First-principles data

## Mo8Ta2W (C2/m), (100)-oriented surface, 15.5 Å thin film
rMS-RPBEl results
remark: doubtful: it includes the strain energy of another functional's geometry
surface energy: 3.3 J/m²

## Al2BP3 (Imm2), (100) surface, 3.6 Å film
DFT (PBEsol) results
surface energy: 0.8 J/m²

## CoNiPt2 (P4/mmm), (110)-oriented surface, 7.5 Å thin film
DFT (PBEsol) results
surface energy: 2.5 J/m²

## CoNiSb2Zr2 (I-42d), (110)-oriented surface, 8.5 Å thin film
DFT-LDA results
remark: doubtful: it includes the strain energy of another functional's geometry
surface energy: 1.6 J/m²

## NbSbTi (I4mm), (100)-oriented surface, 8.8 Å thin film
r2SCAN meta-GGA results
surface energy: 1.8 J/m²

## AgAu3 (I4/mmm), (100)-oriented surface, 8.1 Å thin film
WC results
remark: doubtful: it includes the strain energy of another functional's geometry
surface energy: 1.2 J/m²

## Co2GePSr (I4mm), (100)-oriented surface, 7.5 Å thin film
PET-OMat-S (machine-learned potential) results
surface energy: 1.1 J/m²

## AuCo2Sc4 (R-3m), (0001)-oriented surface, 14.2 Å thin film
r2SCAN+rVV10 results
surface energy: 1.4 J/m²

## ScSe2Y (R3m), (11-20)-oriented surface, 3.8 Å thin film
PET-OMat-S (machine-learned potential) results
surface energy: 0.7 J/m²

## YZn4Ga2 (Cmmm), (110) surface, 7.7 Å film
DFT (PBEsol) results
surface energy: 1.2 J/m²

## GdLa2O3 (P-3m1), (10-10)-oriented surface, 6.1 Å thin film
SevenNet-l3i5 (machine-learned potential) results
surface energy: 0.6 J/m²

## PtNi2CuAl2 (P4mm), (110) surface, 8.2 Å film
r2SCAN-L results
remark: doubtful: it includes the strain energy of another functional's geometry
surface energy: 1.5 J/m²

## PScZr2 (Cmcm), (001)-oriented surface, 12.5 Å thin film
DFT (PBEsol) results
surface energy: 2.2 J/m²

## Al3CoNi3 (Imm2), (010)-oriented surface, 8.8 Å thin film
MACE-MPA-0 (machine-learned potential) results
surface energy: 2.0 J/m²

## Mo2Nb (P-3m1), (10-10)-oriented surface, 11.6 Å thin film
r2SCAN meta-GGA results
surface energy: 3.0 J/m²

## FeGe2Y (R-3m), (11-20)-oriented surface, 6.0 Å thin film
MACE-MPA-0 (machine-learned potential) results
remark: not the ground state
surface energy: 1.2 J/m²

## Cl5CoLa4 (C2/m), (100)-oriented surface, 16.0 Å thin film
OFR2 results
remark: doubtful: it includes the strain energy of another functional's geometry
surface energy: 0.1 J/m²

## Hf2NiP (P21/m), (010) surface, 5.3 Å film
DFT (PBEsol) results
surface energy: 2.4 J/m²

## AlCoCuRu (F-43m), (110)-oriented surface, 4.1 Å thin film
DFT (PBEsol) results
surface energy: 2.1 J/m²

## CaF6Mn (Fm-3m), (001)-oriented surface, 12.1 Å thin film
r2SCAN meta-GGA results
surface energy: 0.3 J/m²

## Pd8Au2Te (C2/m), (110) surface, 3.9 Å film
r2SCAN meta-GGA results
surface energy: 1.5 J/m²

## Ir (R-3m), (10-11)-oriented surface, 11.7 Å thin film
SG4 results
remark: doubtful: it includes the strain energy of another functional's geometry
surface energy: 2.9 J/m²

## MgTe2Zn (I-42d), (110)-oriented surface, 15.5 Å thin film
HSE06 hybrid DFT results
surface energy: 0.3 J/m²

## H2PdRb2 (I4/mmm), (001)-oriented surface, 6.3 Å thin film
r2SCAN meta-GGA results
surface energy: 0.1 J/m²